We ran r²SCAN ΔSCF on r²SCAN+rVV10 geometries on a surface Al atom (bonded to 5 O, and to O of the adsorbate; 0.9 Å below the adsorbate-free surface's top heavy atom) beside intact adsorbed acetylacetone (enol) on clean surface of Al2O3 in the amorphous phase (at a coverage of 0.90/nm²) (remark: one small patch, and a learned potential made the glass; at best metastable, as a reacted form is lower) and found that its Al 2p3/2 CLS relative to the substrate component is 0.23 eV, its initial-state contribution to the Al 2p3/2 core-level shift relative to the substrate peak is 0.12 eV and its final-state contribution to the Al 2p3/2 core-level shift relative to the substrate peak is 0.11 eV.
When the gas-phase dissociation Cu(nacnac)(NCMe)⁺ (rearranged) → Cu(nacnac)⁺ + MeCN (NCMe: acetonitrile, nacnac: N,N'-dimethyl-2,4-pentanediiminato) is calculated with ωB97M-V//ωB97X-D3(BJ) (remark: not checked against measurements), the reaction energy for dissociation at 0 K is 1.57 eV.
When an intermediate minimum on the potential energy surface for the gas-phase ligand exchange WOF4 + TiCl4 → WOClF3 + TiCl3F (singlet, with both the reactant and the product bonds) is calculated with PW6B95-D3(BJ)//ωB97X-D3(BJ) (remark: not checked against measurements), the ΔH_298 with respect to the isolated reactants is -27.9 kJ mol⁻¹.
We ran r2SCAN on the P(N)–Fe(Ga) complex in hexagonal GaN (ground-state structure at each charge state q) (remark: not checked against measurements) and found that its minimum principal component of the elastic dipole tensor, charge state -1, Fermi level at the valence band maximum (positive for expansion) is 17.7 eV, its middle principal elastic dipole moment at charge -1, Fermi level at VBM (sign convention: positive expands the crystal) is 18.8 eV and its largest eigenvalue of the defect force-dipole tensor at charge -1, with the Fermi level at the valence band edge (positive when the defect expands the lattice) is 19.6 eV.
We ran r²SCAN with HSE06 band edges on interstitial Mn in tetragonal PbTiO3 (P4mm) (in the growth that favours it most, with chemical potentials relative to the elements of -1.57 eV for Mn) (remark: a lower state may be missing; not checked against measurements) and found that its energy of formation for net charge +3 with the electron chemical potential at the VBM is -3.45 eV, its energy of formation for net charge +2 with the electron chemical potential at the VBM is -1.75 eV, its energy of formation for net charge +1 with the electron chemical potential at the VBM is 1.21 eV and its formation energy with the Fermi level at midgap is 1.13 eV.
We ran HISS on the point defect W(Al) in wurtzite AlN (total magnetic moment 0 μB for q = +3 and 1 μB for q = +2) (remark: this method missed its lab check) and found that its (2+/3+) level relative to the valence band maximum is 1.94 eV and its (2+/3+) level's depth below the conduction band minimum is 4.68 eV.
When Al(iPr-amd)Cl2/Ni2Al3(10-11) (Al-terminated) (iPr-amd: N,N'-diisopropylacetamidinate) is calculated with optB88-vdW//rev-vdW-DF2 (remark: the same calculation in rev-vdW-DF2 missed its lab check; some starts fell apart, so it may be short-lived), the Ead (negative = bound) is -1.90 eV and the formation energy (reference states: Al(s), CH4(g), NH3(g), HCl(g), H2(g)) is 0.74 eV.
We ran rev-vdW-DF2//r²SCAN+rVV10 on the etch step (*Ge)(*Si)(*SiH)GeF + HF(g) → (*Si)(*SiH)GeF2 + *GeH (HF breaking the Ge-Ge back bond) on H-covered Si0.5Ge0.5(100) surface (2×1, 1 H on each dimer atom) (at the Ge initially bonded to F (1.77 Å), Si (2.40 Å), Si (2.47 Å) and Ge (2.44 Å), breaking its 2.44 Å bond, 1.22 nm² cell) (remark: r2SCAN+rVV10 missed its lab check on barriers; one random arrangement of the alloy) and found that its reaction barrier measured from the adsorbed initial state is 1.69 eV, its transition-state energy relative to the separated reactants is 1.19 eV and its activation energy of the reverse reaction is 0.99 eV.